compound; symmetry; system; method; result; lab value
body-centered tetragonal In; -; -; r2SCAN; "resistivity times mean free path, ρλ (in the basal plane) 6.758 10⁻¹⁶ Ω m²; resistivity times mean free path, ρλ (along c) 7.715 10⁻¹⁶ Ω m²"; -
C1 N2 Nb1 Ti2; I4mm; -; PBEsol; "resistivity times mean free path, ρλ (in the basal plane) 6.210 10⁻¹⁶ Ω m²; resistivity times mean free path, ρλ (along c) 16.08 10⁻¹⁶ Ω m²; Poisson's ratio (Hill average) 0.226; longitudinal speed of sound in a polycrystal 9.409 km/s; transverse speed of sound in a polycrystal 5.599 km/s; elastic Debye temperature 858.5 K"; -
Nb2C; P-3m1; -; PBEsol; "resistivity times mean free path, ρλ (in the basal plane) 19.44 10⁻¹⁶ Ω m²; resistivity times mean free path, ρλ (along c) 19.55 10⁻¹⁶ Ω m²; Poisson's ratio (Hill average) 0.387; longitudinal speed of sound in a polycrystal 6.251 km/s; transverse speed of sound in a polycrystal 2.683 km/s; elastic Debye temperature 376.2 K"; Nb2C (phase not stated): Debye temperature = 411 K
Al2PSb; R-3m; -; PBEsol; "resistivity times mean free path, ρλ (in the basal plane) 9.821 10⁻¹⁶ Ω m²; resistivity times mean free path, ρλ (along c) 14.41 10⁻¹⁶ Ω m²"; -
C1 Mo1 Si1 W1; P3m1; -; AM05; "resistivity times mean free path, ρλ (in the basal plane) 18.35 10⁻¹⁶ Ω m²; resistivity times mean free path, ρλ (along c) 11.29 10⁻¹⁶ Ω m²"; -
N3 Ta2 W1; P-62m; -; r2SCAN; "resistivity times mean free path, ρλ (in the basal plane) 15.65 10⁻¹⁶ Ω m²; resistivity times mean free path, ρλ (along c) 8.951 10⁻¹⁶ Ω m²; Poisson's ratio (Hill average) 0.306; longitudinal speed of sound in a polycrystal 6.064 km/s; transverse speed of sound in a polycrystal 3.208 km/s; elastic Debye temperature 477.1 K"; -
β1-NiZn; P4/mmm; -; PBE; "resistivity times mean free path, ρλ (in the basal plane) 13.55 10⁻¹⁶ Ω m²; resistivity times mean free path, ρλ (along c) 6.617 10⁻¹⁶ Ω m²"; -
fluorite-type CoSi2; -; -1% uniaxial deformation along [001]; RPBE; "resistivity times mean free path, ρλ (in the basal plane) 9.344 10⁻¹⁶ Ω m²; resistivity times mean free path, ρλ (along c) 9.673 10⁻¹⁶ Ω m²; energy relative to the unstrained cell 0.502 meV/atom; uniaxial stress, positive in tension -1.255 GPa"; -
Si2 Sr1; P6/mmm; -; r2SCAN; "resistivity times mean free path, ρλ (in the basal plane) 8.086 10⁻¹⁶ Ω m²; resistivity times mean free path, ρλ (along c) 30.28 10⁻¹⁶ Ω m²"; -
Co1 Ni1 Si2; P4/mmm; -; PBEsol; "resistivity times mean free path, ρλ (in the basal plane) 8.272 10⁻¹⁶ Ω m²; resistivity times mean free path, ρλ (along c) 10.51 10⁻¹⁶ Ω m²"; -
RhPtRuAl3; P4mm; -; PBEsol; "resistivity times mean free path, ρλ (in the basal plane) 16.89 10⁻¹⁶ Ω m²; resistivity times mean free path, ρλ (along c) 32.01 10⁻¹⁶ Ω m²; Poisson's ratio (Hill average) 0.297; longitudinal speed of sound in a polycrystal 5.922 km/s; transverse speed of sound in a polycrystal 3.182 km/s; elastic Debye temperature 444.6 K"; -
Cu; Fm-3m; +2.25% biaxial strain in the (001) plane; RPBE; "resistivity times mean free path, ρλ (in the basal plane) 6.922 10⁻¹⁶ Ω m²; resistivity times mean free path, ρλ (along c) 7.099 10⁻¹⁶ Ω m²; energy relative to the unstrained cell 1.613 meV/atom; mean in-plane stress, positive in tension 0.912 GPa"; -